CoF3 (Pm-3m)
functional: DFT-r2SCAN
remark: doubtful: it includes the strain energy of another functional's geometry
relative energy vs. the R-3c polymorph: 22.22 meV atom⁻¹

rhombohedral aluminum oxide (Al₂O₃) (R3m, No. 160)
functional: TPSS
remark: doubtful: it includes the strain energy of another functional's geometry
relative energy vs. the R-3c polymorph: 110.2 meV atom⁻¹

beta-Ga₂O₃ (C2/m, No. 12)
functional: PBE+D3
remark: doubtful: it includes the strain energy of another functional's geometry
relative energy vs. the R-3c polymorph: 55.67 meV atom⁻¹

rhombohedral sodium bismuth oxide (NaBiO₃) (R3c, No. 161), relaxed from the Cc phase
functional: DFT (LDA)
relative energy vs. the R-3c polymorph: -15.48 meV atom⁻¹

LaAlO3 (Imma)
functional: DFT-PBEsol
relative energy vs. the R-3c polymorph: -0.04 meV atom⁻¹

cubic yttrium scandium oxide (YScO₃) (Pm-3m, No. 221)
functional: DFT-r2SCAN
relative energy vs. the R-3c polymorph: 408.9 meV atom⁻¹

A-type Sc₂O₃
functional: MACE-MPA-0 (machine-learned potential)
relative energy vs. the R-3c polymorph: 89.11 meV atom⁻¹

orthorhombic yttrium aluminum oxide (YAlO₃) (Imma, No. 74)
functional: DFT-PBE
remark: doubtful: it includes the strain energy of another functional's geometry
relative energy vs. the R-3c polymorph: -2.24 meV atom⁻¹

LaGaSe3 (Imma)
functional: DFT-PBEsol
remark: doubtful: it includes the strain energy of another functional's geometry
relative energy vs. the R-3c polymorph: 7.70 meV atom⁻¹

rhombohedral indium oxide (In₂O₃) (R3m, No. 160)
functional: DFT-PBE
relative energy vs. the R-3c polymorph: 63.91 meV atom⁻¹

cubic aluminum chloride (AlCl₃) (Pm-3m, No. 221)
functional: MACE-MPA-0 (machine-learned potential)
relative energy vs. the R-3c polymorph: 93.95 meV atom⁻¹

monoclinic lithium niobium oxide (LiNbO₃) (C2/m, No. 12)
functional: DFT-PBEsol
remark: doubtful: it includes the strain energy of another functional's geometry
relative energy vs. the R-3c polymorph: 18.47 meV atom⁻¹